Computed values

At the LDA on r2SCAN+rVV10 geometries level, bulk tetragonal (P42/nmc) Hf0.5Zr0.5O2 (ordered alloy, clamped to the polar phase's lattice in its (100) plane, pseudocubic indices, fourfold axis in the plane along the polar phase's long axis) (remark: not checked against measurements) shows an energy relative to the polar phase at that lattice of 57 meV per formula unit.